Calculated properties

r2SCAN run on interstitial Zn in amorphous SrTiO3, net charge +2, mean of per-cell minimum-energy sites (remark: this method missed its lab check; a learned potential made the glass) finished: distance from Zn to its nearest atom = 1.94 Å
r2SCAN run on cubic gallium antimonide (#216), Zn interstitial at the Sb-core 30° Shockley partial dislocation, Burgers vector 1/6⟨112⟩, line along ⟨110⟩, glide plane (111), core structure: glide set, with its core atoms paired along the line, one defect per 17.3 Å of line finished: distance from Zn to its nearest atom (in the bulk, charge 0) = 2.57 Å, Löwdin charge of Zn (in the bulk, charge 0) = 1.18 e, relaxation volume (in the bulk, charge 0) = 15.6 Å³
r2SCAN run on interstitial Zn in amorphous Na2Si2O5, net charge +1, mean of per-cell minimum-energy sites (remark: this method missed its lab check; a learned potential made the glass) finished: distance from Zn to its nearest atom = 2.00 Å